First-principles data

Compound; Functional; Remark; Ea from the adsorbed reactant [eV]
CH₃NH* → CH₂NH* + H* on Ru(101̄5); optB88-vdW//rev-vdW-DF2; the same calculation in rev-vdW-DF2 missed its lab check; 0.62
the reaction MoO2Br* → MoO2* + Br* on Mo(111); optB88-vdW//rev-vdW-DF2; the same calculation in rev-vdW-DF2 missed its lab check; 0.18